Simulation summary

We ran DFT-r2SCAN on Gd3ScO (space group Pm-3m) (-2.4% biaxial strain in the (001) plane) (remark: not the ground state) and found that its softest optical mode frequency at q = 0 (negative if unstable) is 80.99 cm⁻¹.

We ran r²SCAN+D3(BJ)-ATM on Al$_{2}$ZnO$_{4}$ spinel (space group Fd-3m) (ε$_{biax}$ = -3% in the (110) plane, all other strains zero) and found that its softest optical mode frequency at q = 0 (negative if unstable) is 202.2 cm⁻¹, its mean high-frequency relative permittivity is 3.170 and its n$_{∞}$ (orientational average) is 1.781. Experimentally, unstrained Al2ZnO4 (gahnite, Fd-3m) has a refractive index of 1.78 (at 589 nm).

We ran DFT-HSE06 on ZnTa$_{5}$ (space group P-62m) and found that its softest optical mode frequency at q = 0 (negative if unstable) is -56.03 cm⁻¹.

We ran DFT-HSE06 on AgCu$_{4}$Au (space group F-43m) (keeping the AuCu$_{4}$In lattice) and found that its softest optical mode frequency at q = 0 (negative if unstable) is 50.22 cm⁻¹.

We ran PET-OMat-S (machine-learned potential) on SnAg (space group P2$_{1}$/m) and found that its softest optical mode frequency at q = 0 (negative if unstable) is 47.30 cm⁻¹.

When alpha-cristobalite SiO$_{2}$ (+0.5% (001) biaxial strain) is calculated with DFT-PBEsol, the softest optical mode frequency at q = 0 (negative if unstable) is 40.24 cm⁻¹.

We ran DFT-PBEsol on Al$_{4}$NiTi (space group Amm2) and found that its softest optical mode frequency at q = 0 (negative if unstable) is 126.9 cm⁻¹, its EPC constant λ is 0.323 and its conduction-electron mean free path at 300 K is 6.178 nm.

We ran PET-OMAD-S (machine-learned potential) on Nb$_{3}$Ti$_{3}$Si$_{4}$ (space group Amm2) and found that its softest optical mode frequency at q = 0 (negative if unstable) is 126.7 cm⁻¹.

We ran DFT-HSE06 on Au$_{2}$Ta$_{3}$ (space group I4/mmm) and found that its softest optical mode frequency at q = 0 (negative if unstable) is 95.98 cm⁻¹.

When Cu$_{4}$YIn (space group F-43m) is calculated with DFT-HSE06, the softest optical mode frequency at q = 0 (negative if unstable) is 110.1 cm⁻¹.

We ran PET-MAD-S 1.6 (machine-learned potential) on BiAuOTe (space group Cmme) (P = 4.5 GPa) and found that its softest optical mode frequency at q = 0 (negative if unstable) is 25.68 cm⁻¹.

When TlTeH (space group P-1) (-0.8% (100) biaxial strain) is calculated with rVV10, the softest optical mode frequency at q = 0 (negative if unstable) is 20.39 cm⁻¹.

We ran DFT-HSE06 on Al$_{3}$PdLa$_{3}$Si$_{2}$ (space group P-62m) and found that its softest optical mode frequency at q = 0 (negative if unstable) is 77.92 cm⁻¹.

We ran DFT-PBEsol on In$_{2}$Al$_{2}$AsBi$_{3}$ (space group P3m1) and found that its softest optical mode frequency at q = 0 (negative if unstable) is 20.11 cm⁻¹, its Tr(κ$_{L}$)/3 at 300 K is 2.545 W/(m·K), its lattice contribution to the thermal conductivity normal to the c axis at 300 K is 2.954 W/(m·K), its κ$_{L}$,c(300 K) is 1.725 W/(m·K) and its isotopically pure lattice thermal conductivity κ$_{pure}$ at 300 K, averaged over x, y and z is 2.545 W/(m·K).

We ran DFT-r2SCAN on In$_{2}$SiS (space group R-3m) and found that its softest optical mode frequency at q = 0 (negative if unstable) is 76.68 cm⁻¹.

When MoI$_{6}$ (space group R-3) (P = 8 GPa) is calculated with DFT (LDA), the softest optical mode frequency at q = 0 (negative if unstable) is 66.38 cm⁻¹.